{"formula": "(101) surface of α-cristobalite SiO2 with 4.9 Q³ silanols per nm²", "case": "reaction O-Ga(NMe2)2* + NH3 → O-Ga(NH2)(NMe2)* + HNMe2 (co-reactant's ligand exchange; following O-H* + Ga(NMe2)3 → O-Ga(NMe2)2* + HNMe2; the grafted Ga is bonded to one O and one OH of the surface), lateral cell size 1.63 nm²", "xc": "HSE06-D3(BJ)//r²SCAN+rVV10 with a ωB97M-V cluster correction", "remark": "not checked against measurements", "E_rxn (non-interacting reactants to non-interacting products) [eV]": 0.56, "ΔE_rxn from separated reactants to products still adsorbed on the surface [eV]": -0.87, "ΔE for desorption of the volatile product [eV]": 1.42}
{"formula": "reaction TaCp2* → Ta(Cp)* + (Cp)* on N-terminated ε-TaN(10-11)", "xc": "optB88-vdW//rev-vdW-DF2", "remark": "this method puts whole depositions too far uphill", "reaction energy with each species adsorbed separately [eV]": -0.21}
{"formula": "Ru(10-10) with 1.1×10¹⁴ F/cm² on its terrace", "case": "etch step *RuO2 + *F → RuO2F(g) (the Ru is an adatom, and takes F from the terrace), A = 0.92 nm² per surface cell", "xc": "RPBE//r²SCAN+rVV10", "remark": "not checked against measurements; its electronic state is in doubt; r2SCAN+rVV10's magnetism here may be an artefact", "reaction energy to the adsorbed products, before desorption [eV]": 0.37}
{"formula": "the reaction SiBr4* → SiBr3* + Br* on Mo/Si-terminated tetragonal MoSi2(110)", "xc": "rev-vdW-DF2", "remark": "not checked against measurements", "reaction energy with each species adsorbed separately [eV]": -0.60}